First-principles data

[r2SCAN] WMo (space group Fd-3m): average on-site IFC (W) = 279 N/m, average on-site IFC (Mo) = 254 N/m
[r²SCAN+rVV10] tetragonal Sr3P2 (strontium phosphide) (space group I-42d): average on-site IFC (Sr) = 72 N/m, average on-site IFC (P) = 79 N/m